HSE06 gives arsenic-site silicon (site 1 of 3) in rhombohedral GaAl6As7 [R3] (1 of 28 replaced) a calculated widest gap near the Fermi level of 1.859 eV and a calculated gap between filled and empty levels of 0.000 eV.
MACE-MPA-0 (machine-learned potential) gives tetragonal Ta5VCr2 [I4/mmm] a formation energy of 0.03 eV/atom.
r2SCAN+SOC gives phosphorus-site tellurium (site 3 of 3) in orthorhombic In5GaP3As3 [Pmm2] (1 of 6 replaced) (remark: doubtful: it includes the strain energy of another functional's geometry) a substitution energy of 0.81 eV.
r2SCAN predicts that trigonal BaMnP2S8(10-10) surface [P-3] (10.0-Å-thick slab) has an ionization energy of 6.10 eV.
When undoped Zn2SiO4 (willemite, R-3) is measured, the band gap is 5.4 eV. DD-RSH-CAM predicts that zinc-site magnesium (site 1 of 2) in rhombohedral Zn2SiO4 [R-3] (1 of 12 replaced) has a calculated widest gap near the Fermi level of 7.326 eV and a calculated gap between filled and empty levels of 7.326 eV.
PBEsol predicts that monoclinic PdPt5Sn8 [P2/m] has a volume of 21.0 Å³/atom.
r2SCAN gives a neutral vacant zinc site (next to 2 Co and 8 Zn) in triclinic MgCoZn11 [P-1] (26-atom cell, chemical potentials of the pure elements) a formation energy of 0.71 eV.
r2SCAN gives the (11-20) surface of CuGeAsS [R3m] (5.7 Å film) a mean distance to the nearest neighbour of 2.271 Å, a distance between the film's outermost nuclei of 4.309 Å and a shortest distance between two atoms of 2.187 Å.
r2SCAN+rVV10 gives Al substituting for Sn in ScPdCuSn [F-43m] (1 in 8) a substitution energy of -0.16 eV.
PET-OMat-S (machine-learned potential) gives monoclinic InAlPSb [Cc] a shear modulus (Hill average) of 29.47 GPa, a Young's modulus (Hill average) of 74.89 GPa, a Poisson's ratio (Hill average) of 0.270, a Vickers hardness (empirical estimate) of 4.450 GPa, a longitudinal speed of sound in a polycrystal of 4.610 km/s and a transverse speed of sound in a polycrystal of 2.586 km/s.
LDA predicts that iridium-site niobium in L10 VIr [P4/mmm] (1 of 16 replaced) has a density of states within about 0.4 eV of the Fermi level of 0.971 states/eV per atom.
r2SCAN gives rhombohedral InAl3As3Sb(11-20) surface [R3m] (4.2-Å-thick slab) an electron affinity of 3.61 eV.
r2SCAN gives triclinic Mg4Zr3TiO12 [P-1] a formation energy of -3.26 eV/atom.
SG4 gives cubic Sr4PoS3 [Pm-3m] a hole mass (harmonic mean over directions) of 0.365 m_e.
PBEsol gives trigonal Mo2CrRuN4 [P-3m1] a density of states within about 0.4 eV of the Fermi level of 0.656 states/eV per atom.
r2SCAN+rVV10 predicts that monoclinic ZrNbNiP(010) surface [P2_1/m] (3.6-Å-thick slab) has a density of states within about 0.2 eV of the Fermi level of 0.713 states/eV per atom.
HSE12 gives zinc-site aluminum (site 2 of 3) in tetragonal Ba2Zn4In3Sn [P-4m2] (1 of 16 replaced) a density of states within about 0.4 eV of the Fermi level of 0.319 states/eV per atom.
r2SCAN predicts that monoclinic In2GaP2As(010) surface [Cm] (6.1-Å-thick slab) has an ionization energy of 5.34 eV.
HSE06 predicts that trigonal La3ZnIn2(10-10) surface [P-3m1] (9.4-Å-thick slab) has a calculated band gap of 0.00 eV.
PET-OMat-S+D3(BJ) (machine-learned potential) predicts that a neutral hydrogen interstitial in orthorhombic ordered In0.2Ga0.8N [Imm2] (30-atom cell, chemical potentials of the pure elements) has a formation energy of 1.27 eV.
MACE-MPA-0 (machine-learned potential) gives monoclinic Hf5Cr3Zn4N4 [Cm] (remark: doubtful: the cells may differ in a second way, such as a distortion that only some of them made, so their differences needn't come from the stated change) a formation energy of -0.70 eV/atom.
BEEF-vdW gives a neutral vacant gold site in orthorhombic Ba2AuZn3 [Fmmm] (36 atoms per supercell) a density of states within about 0.4 eV of the Fermi level of 0.763 states/eV per atom.
SevenNet-l3i5 (machine-learned potential) predicts that a neutral vacant carbon site in tetragonal Al2CO [P-4m2] (32-atom cell, chemical potentials of the pure elements) has a formation energy of 2.04 eV.
PBEsol gives tetragonal Ti2Ni(101) surface [I4/mmm] (14.2-Å-thick slab) a density of states within about 0.2 eV of the Fermi level of 0.972 states/eV per atom.
HSE06 gives silicon-site tin in cubic MgRuRhSi [F-43m] (1 of 8 replaced) a substitution energy of 1.17 eV.
r2SCAN+D3(BJ)-ATM predicts that a neutral vacant titanium site (site 1 of 3) in tetragonal Ti3Cu4In [P4/mmm] (32-atom cell, chemical potentials of the pure elements) has a formation energy of 2.41 eV.
HSE06 gives monoclinic NaLiMnBr2Cl2 [Pm] a shear modulus (Hill average) of 10.94 GPa, a Young's modulus (Hill average) of 27.58 GPa, a largest spin moment on one atom of 4.631 μB, an energy of mixing from Li2MnBr2Cl2 and Na2MnBr2Cl2 in the Pmm2 structure of -1.370 meV/atom, a Poisson's ratio (Hill average) of 0.261 and a longitudinal speed of sound in a polycrystal of 3.328 km/s.
r2SCAN+SOC gives Sb substituting for Se (5-fold site) in In4Se3S2 [C2/m] (11.1% Sb) a density of states within about 0.4 eV of the Fermi level of 0.223 states/eV per atom.
PBEsol predicts that Ba3Sr3TiO8 [C2/m] has a formation energy of -2.82 eV/atom.
r2SCAN gives MnNiF6 [R-3] a largest spin moment on one atom of 2.652 μB.
PBEsol gives monoclinic Mg6SSe5 [C2/m] a calculated smallest direct gap of 1.971 eV.
PBEsol predicts that a neutral V vacancy in V4PS8 [F-43m] (26-atom cell) has a mean outward shift of the defect site's first shell of neighbours of 0.003 Å and a largest shift of a host atom of 0.172 Å.